First-principles data

Task: estimate the DFT (r2SCAN) result for ScHfIr6 (P4/mmm).
Answer: shear modulus 143 GPa and tensile modulus 366 GPa

Q: What does DFT (r2SCAN) give for Ba2YGaTe5 (Ima2)?
A: The mass per unit volume is 5.02 g/cm^3, the decomposition energy (negative if stable) is 79 meV atom⁻¹ and the cohesive energy per atom is 3.97 eV atom⁻¹.